Simulation summary

Task: estimate the rev-vdW-DF2 result for a neutral vacancy on the thallium sublattice in Tl4CdOCl4 (space group I4/mmm) (30-site supercell).
Answer: average outward displacement of the defect's nearest neighbors 0.237 Å and maximum host-atom displacement 0.497 Å

Q: What does PBEsol give for indium replacing aluminum in LaNi4Al (space group P-6m2) (1-in-6 replacement)?
A: The a-axis lattice constant is 5.137 Å, the lattice parameter c is 3.852 Å, the avg. dopant–NN distance (6 neighbors) is 2.531 Å and the atomic volume change ΔΩ/Ω_0 is 1.474 %.